DFT results

Within harmonic transition-state theory on r²SCAN+rVV10//rev-vdW-DF2, the reaction Al(CH3CH(CH2)CH3)2(EtCp)* → Al(CH3CH(CH2)CH3)2* + (EtCp)* on Al-terminated RuAl(100) (remark: the same calculation in rev-vdW-DF2 missed its lab check on barriers; no saddle, and the path may rise further) is found to have a log10 of the forward rate constant in s⁻¹ (200 °C) of 11.1, a log10 of the forward rate constant in s⁻¹ (300 °C) of 11.3, a log10 of the forward rate constant in s⁻¹ (400 °C) of 11.4, a log10 of the backward rate constant in s⁻¹ (300 °C, per site at unit coverages) of 10.7 and a log10 of the reaction probability per collision from the gas (300 °C) of 0.0.
O-O bond scission in adsorbed O₂ to give 2 O* on Rh(111) precovered by 6.0 Cl nm⁻² (1.01 nm² cell) was studied in harmonic transition-state theory on RPBE//rev-vdW-DF2, where its log10 of the forward rate constant in s⁻¹ (200 °C) equals 9.3, its log10 of the forward rate constant in s⁻¹ (300 °C) equals 10.0, its log10 of the forward rate constant in s⁻¹ (400 °C) equals 10.4 and its log10 of the backward rate constant in s⁻¹ (300 °C, per site at unit coverages) equals -6.2.
Within harmonic transition-state theory on rev-vdW-DF2, the reaction Al(CH3CH(CH2)CH3)2(CH3CH(CH3)O)* → Al(CH3CH(CH2)CH3)2* + CH3CH(CH3)O* on Al-terminated γ-TiAl(110) (remark: this method missed its lab check on barriers) is found to have a log10 of the forward rate constant in s⁻¹ (200 °C) of 5.0, a log10 of the forward rate constant in s⁻¹ (300 °C) of 6.4, a log10 of the forward rate constant in s⁻¹ (400 °C) of 7.4, a log10 of the backward rate constant in s⁻¹ (300 °C, per site at unit coverages) of 6.9 and a log10 of the reaction probability per collision from the gas (300 °C) of 0.0.
Within harmonic transition-state theory on r²SCAN+rVV10//rev-vdW-DF2, the reaction Al(CH3CH(CH2)CH3)2(Cp)* → Al(CH3CH(CH2)CH3)2* + (Cp)* on Al-terminated Al3Ti(110) (remark: the same calculation in rev-vdW-DF2 missed its lab check on barriers) is found to have a log10 of the forward rate constant in s⁻¹ (200 °C) of 9.7, a log10 of the forward rate constant in s⁻¹ (300 °C) of 10.2, a log10 of the forward rate constant in s⁻¹ (400 °C) of 10.5, a log10 of the backward rate constant in s⁻¹ (300 °C, per site at unit coverages) of 2.4 and a log10 of the reaction probability per collision from the gas (300 °C) of -1.4.
Within harmonic transition-state theory on RPBE//rev-vdW-DF2, the reaction TaCp(CO)* → Ta(Cp)* + CO* on Al-terminated Al3Ta(110) (remark: a much lower path may exist; an earlier saddle may be higher) is found to have a log10 of the forward rate constant in s⁻¹ (200 °C) of -4.3, a log10 of the forward rate constant in s⁻¹ (300 °C) of -1.2, a log10 of the forward rate constant in s⁻¹ (400 °C) of 1.0 and a log10 of the backward rate constant in s⁻¹ (300 °C, per site at unit coverages) of 5.0.
the reaction CH2CH(CH2)O* → CH2CHCH2* + O* on Mo(110) was studied in harmonic transition-state theory on RPBE//rev-vdW-DF2, where its log10 of the forward rate constant in s⁻¹ (200 °C) equals 12.4, its log10 of the forward rate constant in s⁻¹ (300 °C) equals 12.5, its log10 of the forward rate constant in s⁻¹ (400 °C) equals 12.6 and its log10 of the backward rate constant in s⁻¹ (300 °C, per site at unit coverages) equals -5.1.
Within harmonic transition-state theory on r²SCAN+rVV10//rev-vdW-DF2, the reaction Ru(C6H6)(chd)* → Ru(C6H6)* + chd* on Ru/Si-terminated CsCl-type RuSi(110) (chd: 1,3-cyclohexadiene) (remark: the same calculation in rev-vdW-DF2 missed its lab check on barriers; only an estimate, as no saddle converged) is found to have a log10 of the forward rate constant in s⁻¹ (200 °C) of -20.2, a log10 of the forward rate constant in s⁻¹ (300 °C) of -14.2, a log10 of the forward rate constant in s⁻¹ (400 °C) of -10.0, a log10 of the backward rate constant in s⁻¹ (300 °C, per site at unit coverages) of -33.3 and a log10 of the reaction probability per collision from the gas (300 °C) of -23.4.
Within harmonic transition-state theory on RPBE//rev-vdW-DF2, the reaction CH3C(O)CHC(CH2)O* → CH2C(O)CHC(CH2)O* + H* on Ru(0001) is found to have a log10 of the forward rate constant in s⁻¹ (200 °C) of 10.9, a log10 of the forward rate constant in s⁻¹ (300 °C) of 11.2, a log10 of the forward rate constant in s⁻¹ (400 °C) of 11.4 and a log10 of the backward rate constant in s⁻¹ (300 °C, per site at unit coverages) of 6.9.
decomposition of surface-bound SiF to F* and Si* on Si-terminated TaSi₂ (10-12) was studied in harmonic transition-state theory on rev-vdW-DF2 (remark: this method missed its lab check on barriers; the surface itself rearranges; the barrier may be too low, as DFT didn't follow the whole path; a much lower path may exist), where its log10 of the forward rate constant in s⁻¹ (200 °C) equals 0.4, its log10 of the forward rate constant in s⁻¹ (300 °C) equals 2.6, its log10 of the forward rate constant in s⁻¹ (400 °C) equals 4.1 and its log10 of the backward rate constant in s⁻¹ (300 °C, per site at unit coverages) equals 4.5.
Within harmonic transition-state theory on optB88-vdW//rev-vdW-DF2, the reaction SiCl3CH3* → SiCl2CH3* + Cl* on Si-terminated ZrSi2(021) (axes c < a < b) (remark: the same calculation in rev-vdW-DF2 missed its lab check on barriers; DFT didn't follow the whole path) is found to have a log10 of the forward rate constant in s⁻¹ (200 °C) of 8.2, a log10 of the forward rate constant in s⁻¹ (300 °C) of 8.9, a log10 of the forward rate constant in s⁻¹ (400 °C) of 9.3, a log10 of the backward rate constant in s⁻¹ (300 °C, per site at unit coverages) of -3.3 and a log10 of the reaction probability per collision from the gas (300 °C) of -3.1.
the conversion of adsorbed CCHCH₂CCCH₂CHC and adsorbed oxygen into adsorbed CCHCH₂CCCHCHC and adsorbed OH on Ir(211) was studied in harmonic transition-state theory on optB88-vdW//rev-vdW-DF2 (remark: the same calculation in rev-vdW-DF2 missed its lab check on barriers), where its log10 of the forward rate constant in s⁻¹ (200 °C, per site at unit coverages) equals 2.2, its log10 of the forward rate constant in s⁻¹ (300 °C, per site at unit coverages) equals 4.1, its log10 of the forward rate constant in s⁻¹ (400 °C, per site at unit coverages) equals 5.5 and its log10 of the backward rate constant in s⁻¹ (300 °C, per site at unit coverages) equals 0.7.
the reaction OH* → H* + O* on W(110) was studied in harmonic transition-state theory on rev-vdW-DF2 (remark: this method missed its lab check on barriers), where its log10 of the forward rate constant in s⁻¹ (200 °C) equals 9.1, its log10 of the forward rate constant in s⁻¹ (300 °C) equals 9.8, its log10 of the forward rate constant in s⁻¹ (400 °C) equals 10.4 and its log10 of the backward rate constant in s⁻¹ (300 °C, per site at unit coverages) equals -2.1.
the reaction Sc(N(CH3)2)3* → Sc(CH3NCH2)(N(CH3)2)2* + H* on Al/Sc-terminated Al3Sc(111) was studied in harmonic transition-state theory on optB88-vdW//rev-vdW-DF2 (remark: the same calculation in rev-vdW-DF2 missed its lab check on barriers), where its log10 of the forward rate constant in s⁻¹ (200 °C) equals 6.0, its log10 of the forward rate constant in s⁻¹ (300 °C) equals 7.3, its log10 of the forward rate constant in s⁻¹ (400 °C) equals 8.1, its log10 of the backward rate constant in s⁻¹ (300 °C, per site at unit coverages) equals 6.0 and its log10 of the reaction probability per collision from the gas (300 °C) equals 0.0.
Within harmonic transition-state theory on rev-vdW-DF2, the conversion of adsorbed CH₃C(O)N and adsorbed oxygen into adsorbed CH₂C(O)N and adsorbed OH on Cu(111) (remark: this method missed its lab check on barriers) is found to have a log10 of the forward rate constant in s⁻¹ (200 °C, per site at unit coverages) of 1.7, a log10 of the forward rate constant in s⁻¹ (300 °C, per site at unit coverages) of 3.5, a log10 of the forward rate constant in s⁻¹ (400 °C, per site at unit coverages) of 4.8 and a log10 of the backward rate constant in s⁻¹ (300 °C, per site at unit coverages) of 10.2.
Within harmonic transition-state theory on rev-vdW-DF2, the loss of one H atom from adsorbed CH₃OH to the N/Ti-terminated TiN(100) surface, leaving CH₃O* and H* (remark: this method missed its lab check on barriers) is found to have a log10 of the forward rate constant in s⁻¹ (200 °C) of 9.8, a log10 of the forward rate constant in s⁻¹ (300 °C) of 10.2, a log10 of the forward rate constant in s⁻¹ (400 °C) of 10.5, a log10 of the backward rate constant in s⁻¹ (300 °C, per site at unit coverages) of 6.7 and a log10 of the reaction probability per collision from the gas (300 °C) of -0.4.
the reaction AlH(Me-amd)* → Al(Me-amd)* + H* on Al/Ni-terminated NiAl(110) (Me-amd: N,N'-dimethylacetamidinate) was studied in harmonic transition-state theory on RPBE//rev-vdW-DF2, where its log10 of the forward rate constant in s⁻¹ (200 °C) equals 12.2, its log10 of the forward rate constant in s⁻¹ (300 °C) equals 12.4, its log10 of the forward rate constant in s⁻¹ (400 °C) equals 12.5 and its log10 of the backward rate constant in s⁻¹ (300 °C, per site at unit coverages) equals 11.4.
the splitting of surface-bound Rh(CH₃CH(CH₂)CH₃)F₃ into RhF₃ and CH₃CH(CH₂)CH₃ adsorbates on the aluminum/rhodium-terminated (110) face of RhAl was studied in harmonic transition-state theory on RPBE//rev-vdW-DF2 (remark: an earlier saddle may be higher), where its log10 of the forward rate constant in s⁻¹ (200 °C) equals 1.6, its log10 of the forward rate constant in s⁻¹ (300 °C) equals 3.6, its log10 of the forward rate constant in s⁻¹ (400 °C) equals 5.1 and its log10 of the backward rate constant in s⁻¹ (300 °C, per site at unit coverages) equals 11.2.
Within harmonic transition-state theory on r²SCAN+rVV10//rev-vdW-DF2, scission of surface-bound Co(CO)₄ into surface-bound Co(CO)₃ and CO on Co(0001) (remark: the same calculation in rev-vdW-DF2 missed its lab check on barriers; a ligand is bound by another atom than usual; its magnetic state may differ from rev-vdW-DF2's; it probably has a faster way to split; further bonds break past the saddle) is found to have a log10 of the forward rate constant in s⁻¹ (200 °C) of 11.9, a log10 of the forward rate constant in s⁻¹ (300 °C) of 12.2 and a log10 of the forward rate constant in s⁻¹ (400 °C) of 12.3.
the reaction TiF* → Ti* + F* on Si-terminated C54-TiSi2(111) precovered with 8.8 Si per nm² (1.36 nm² cell) was studied in harmonic transition-state theory on RPBE//rev-vdW-DF2 (remark: the surface itself rearranges; no saddle was found on the path), where its log10 of the forward rate constant in s⁻¹ (200 °C) equals 2.1, its log10 of the forward rate constant in s⁻¹ (300 °C) equals 4.1, its log10 of the forward rate constant in s⁻¹ (400 °C) equals 5.4 and its log10 of the backward rate constant in s⁻¹ (300 °C, per site at unit coverages) equals 11.1.
Within harmonic transition-state theory on RPBE//rev-vdW-DF2, the reaction CHC* → CH* + C* on Ni/Si-terminated NiSi(010) (axes b < a < c) (remark: the saddle has no imaginary mode on a rigid slab; the barrier may be too low, as DFT didn't follow the whole path) is found to have a log10 of the forward rate constant in s⁻¹ (200 °C) of 3.8, a log10 of the forward rate constant in s⁻¹ (300 °C) of 5.4, a log10 of the forward rate constant in s⁻¹ (400 °C) of 6.6 and a log10 of the backward rate constant in s⁻¹ (300 °C, per site at unit coverages) of 4.2.
the reaction AlH2(EtCp)* → AlH2* + (EtCp)* on Al/Co-terminated CoAl(110) was studied in harmonic transition-state theory on r²SCAN+rVV10//rev-vdW-DF2 (remark: the same calculation in rev-vdW-DF2 missed its lab check on barriers; the saddle has no imaginary mode on a rigid slab; the energy of spin polarization is rev-vdW-DF2's; the slab's lower magnetic state isn't used), where its log10 of the forward rate constant in s⁻¹ (200 °C) equals 5.5, its log10 of the forward rate constant in s⁻¹ (300 °C) equals 6.9, its log10 of the forward rate constant in s⁻¹ (400 °C) equals 7.8, its log10 of the backward rate constant in s⁻¹ (300 °C, per site at unit coverages) equals 8.1 and its log10 of the reaction probability per collision from the gas (300 °C) equals 0.0.
Within harmonic transition-state theory on optB88-vdW//rev-vdW-DF2, the elementary step Ti(CH₃NCH₂)* → Ti* + CH₃NCH₂* on the Si/Ti-terminated Ti₅Si₃(0001) slab (remark: the same calculation in rev-vdW-DF2 missed its lab check on barriers; its magnetic state may differ from rev-vdW-DF2's) is found to have a log10 of the forward rate constant in s⁻¹ (200 °C) of 5.9, a log10 of the forward rate constant in s⁻¹ (300 °C) of 7.1 and a log10 of the forward rate constant in s⁻¹ (400 °C) of 8.0.
the dissociation of adsorbed MoO₂(NH₃) into adsorbed MoO(NH₃) and O on Mo/N-terminated β-Mo₂N(001) was studied in harmonic transition-state theory on RPBE//rev-vdW-DF2, where its log10 of the forward rate constant in s⁻¹ (200 °C) equals -2.8, its log10 of the forward rate constant in s⁻¹ (300 °C) equals -0.2, its log10 of the forward rate constant in s⁻¹ (400 °C) equals 1.7 and its log10 of the backward rate constant in s⁻¹ (300 °C, per site at unit coverages) equals 11.8.
Within harmonic transition-state theory on optB88-vdW//rev-vdW-DF2, the reaction Cu(hfac)(vtms)* → Cu(vtms)* + hfac* on Al-terminated θ-CuAl2(001) precovered with 5.5 CH3 per nm² (1.83 nm² cell, hfac: hexafluoroacetylacetonate, vtms: vinyltrimethylsilane, SiC5H12) (remark: the same calculation in rev-vdW-DF2 missed its lab check on clean surfaces' barriers; the surface itself rearranges; the layer rearranges into a higher form than its reference, and a lower one may exist; it may split as it lands; may be too fast, as any rise to the separated fragments isn't counted) is found to have a log10 of the forward rate constant in s⁻¹ (200 °C) of 10.5, a log10 of the forward rate constant in s⁻¹ (300 °C) of 11.0 and a log10 of the forward rate constant in s⁻¹ (400 °C) of 11.3.
Within harmonic transition-state theory on RPBE//rev-vdW-DF2, the surface reaction MoF₆(ads) + SiI₃(ads) → MoF₅(ads) + SiFI₃(ads) on Si-terminated tetragonal MoSi₂(112) (remark: only an estimate, as no saddle converged; further bonds break past the saddle) is found to have a log10 of the forward rate constant in s⁻¹ (200 °C, per site at unit coverages) of -2.3, a log10 of the forward rate constant in s⁻¹ (300 °C, per site at unit coverages) of 0.3 and a log10 of the forward rate constant in s⁻¹ (400 °C, per site at unit coverages) of 2.1.
the reaction SiH3SiH2SiH2* → SiH2SiH2* + SiH3* on Si-terminated NiSi2(111) was studied in harmonic transition-state theory on RPBE//rev-vdW-DF2, where its log10 of the forward rate constant in s⁻¹ (200 °C) equals 1.4, its log10 of the forward rate constant in s⁻¹ (300 °C) equals 3.2, its log10 of the forward rate constant in s⁻¹ (400 °C) equals 4.6 and its log10 of the backward rate constant in s⁻¹ (300 °C, per site at unit coverages) equals -3.2.
Within harmonic transition-state theory on RPBE//rev-vdW-DF2, the loss of one H atom from adsorbed COOH to the Co/Si-terminated CoSi₂(110) surface, leaving CO₂* and H* is found to have a log10 of the forward rate constant in s⁻¹ (200 °C) of 3.7, a log10 of the forward rate constant in s⁻¹ (300 °C) of 5.3, a log10 of the forward rate constant in s⁻¹ (400 °C) of 6.5 and a log10 of the backward rate constant in s⁻¹ (300 °C, per site at unit coverages) of 6.0.
the conversion of adsorbed CH₃C and adsorbed oxygen into adsorbed CH₂C and adsorbed OH on Ni(111) was studied in harmonic transition-state theory on optB88-vdW//rev-vdW-DF2 (remark: the same calculation in rev-vdW-DF2 missed its lab check on barriers), where its log10 of the forward rate constant in s⁻¹ (200 °C, per site at unit coverages) equals -0.3, its log10 of the forward rate constant in s⁻¹ (300 °C, per site at unit coverages) equals 2.0, its log10 of the forward rate constant in s⁻¹ (400 °C, per site at unit coverages) equals 3.6 and its log10 of the backward rate constant in s⁻¹ (300 °C, per site at unit coverages) equals 6.2.